Calculated properties

crystal & space group & system & theory & remark & result \\
\hline
wurtzite GaN & P63mc & Be on Ga's site next to interstitial F, charge 0, atom: Be with 1 F at 1.62 Å and 3 N at 1.72 to 1.79 Å, part of the defect & r2SCAN ΔSCF & such values missed their lab check, which had only other elements & core-level Be 1s binding-energy shift (relative to Be on Ga's site at charge -1) 0.83 eV \\
cubic BN & F$\bar{4}$3m, #216 & pair made of a N vacancy and a substitutional Be impurity at the B site, charge +2, atom: Be with 3 N at 1.57 to 1.58 Å, part of the defect & PBEsol ΔSCF on r2SCAN geometries & such values missed their lab check, which had only other elements & core-level Be 1s binding-energy shift (relative to Be on B's site at charge -1) 2.95 eV \\
wurtzite AlN & P63mc & Be on Al's site next to a vacancy of N, charge +2, atom: Be with 3 N at 1.69 to 1.70 Å, part of the defect & HSE06 ΔSCF on r2SCAN geometries & such values missed their lab check, which had only other elements & core-level Be 1s binding-energy shift (relative to Be on Al's site at charge -1) 1.50 eV \\
diamond (C) & - & pair made of a Be substitutional and an Al substitutional, charge -1, atom: Be with 6 C at 1.62 to 1.93 Å and 1 Al at 1.96 Å, part of the defect & PBEsol ΔSCF on r2SCAN geometries & such values missed their lab check, which had only other elements; one k-point can split like atoms by about 0.3 eV & core-level Be 1s binding-energy shift (relative to Be on C's site at charge -2) 5.31 eV \\
4H-SiC & - & pair made of a F interstitial defect and a substitutional Be impurity at the Si site, 4H polytype, charge -1, on the Si site with 4 C at 1.89 to 1.90 Å, atom: Be with 1 F at 1.54 Å and 3 C at 1.80 to 1.87 Å, part of the defect & r2SCAN ΔSCF & such values missed their lab check, which had only other elements & core-level Be 1s binding-energy shift (relative to Be on Si's site at charge -2) 1.08 eV \\